compound  space group  functional  net spin moment with SOC [μB per formula unit]
Sc$_{4}$AuC$_{2}$Bi  P$\bar{6}$m2, No. 187  r²SCAN  0.71
intermetallic Pd$_{7}$AgAu$_{4}$  P$\bar{1}$, No. 2  r²SCAN  0.00
La5Pt2Ag  I4/mcm  r²SCAN  1.18
La4CICl4  C2/m  r²SCAN+rVV10  0.58
Cm$_{3}$Si$_{6}$N$_{11}$  P4bm, No. 100  r²SCAN  6.83
intermetallic HfZrNiCu  Amm2, No. 38  r²SCAN  0.46
intermetallic Sr$_{6}$MgAu  Amm2, No. 38  r²SCAN  0.42
eta-W$_{3}$Fe$_{3}$C  -  r²SCAN  7.64
rubidium protactinium chloride (RbPaCl$_{14}$)  P1, No. 1  r²SCAN+rVV10  2.00
La$_{2}$Rh$_{4}$SbAs$_{3}$  P$\bar{4}$m2, No. 115  r²SCAN  0.80
intermetallic YNi$_{4}$Pt  Cmmm, No. 65  r²SCAN  1.81
Fr6I2Cl3  C2/m  r²SCAN+rVV10  0.94
thallium titanium selenide (TlTi$_{5}$Se$_{8}$)  C2/m, No. 12  r²SCAN  4.13
intermetallic V$_{14}$MoIr  P4/mmm, No. 123  r²SCAN  2.84
monoclinic Au2 Ce1 Cl6  C2/c, monoclinic  r²SCAN+rVV10  0.11
intermetallic Sc$_{8}$IrAg$_{2}$  C2/m, No. 12  r²SCAN  0.85